Q: What does r²SCAN give for Ni2ZrSi2 (#129)?
A: The lattice parameter a is 3.824 angstrom, the cell parameter along the c axis is 9.232 angstrom, the calculated density is 6.513 g cm⁻³, the average nearest-neighbor distance ⟨d_NN⟩ is 2.374 angstrom and the shortest interatomic distance is 2.220 angstrom.

Task: estimate the r²SCAN result for Hg2CdS3 (#119).
Answer: lattice parameter a 4.186 angstrom and cell parameter along the c axis 17.68 angstrom